Simulation summary

* Al2O3(0001) (α phase, clean surface), surface Al atom (bonded to 3 O, and to Br of the adsorbate; 0.5 Å above the adsorbate-free surface's top heavy atom) beside reacted SiBr4 (split into Br3Si (on Al and O) and Br (on Al)), surface coverage 0.73 nm⁻²: r2SCAN on r2SCAN+rVV10 geometries (remark: other products may be lower) Bader charge of Al (ground state) 2.46 e, Bader charge of Al (with the core hole, counting its charge) 2.81 e